Computed values

Within r2SCAN+D3(BJ), trigonal VPt3Se4Te4 (P3m1) (ferromagnetic (0001) sheets with alternating magnetization) is found to have a calculated band gap of 0.00 eV.
Within DFT-HSE06, SrMg5P4 (P-3m1) is found to have a calculated band gap of 1.88 eV.
Within DFT-PBEsol, orthorhombic ZrCo5NiGe6 (Cmm2) is found to have a calculated band gap of 0.00 eV.
rhombohedral Na2LiMoO3F3 (R3) was studied in mBJ, where its calculated band gap equals 5.03 eV.